Calculated properties

Pd5TlSe (space group P4/mmm), using the Pd5CaSe cell parameters / MACE-MPA-0 (machine-learned potential) / wavenumber of the lowest-lying optical phonon at the Brillouin zone centre (negative if imaginary) 65.28 cm⁻¹
ordered TiSi0.625Ge0.375 (space group C2/m) / MACE-MPA-0 (machine-learned potential) (remark: doubtful) / incompressibility 114 GPa
Al2NP (space group P-6m2) / GGA-PBE (remark: doubtful: it includes the strain energy of another functional's geometry) / ΔHf 0.2 eV/atom
TiSiO4 (space group Cmmm), -0.8% biaxial strain in the (001) plane / GGA-PBE / calculated smallest direct gap 1.061 eV
ordered Sc0.8Ga0.2N (space group R-3m) / PET-MAD-S 1.6 (machine-learned potential) (remark: without LO-TO splitting) / top zone-centre optical mode 694 cm⁻¹
PdSe2 (palladium diselenide) (space group Pa-3), starting from the Pbca phase / vdW-DF-C09 / incompressibility 91 GPa
ZnSnO2 (space group P4mm) / PBE+D3 / average volume per atom 17 Å^3/atom
cinnabar-type mercury selenide / PBE+D3(BJ) / incompressibility 30 GPa; vs experiment: HgSe (zincblende, F-43m): bulk modulus = 50 GPa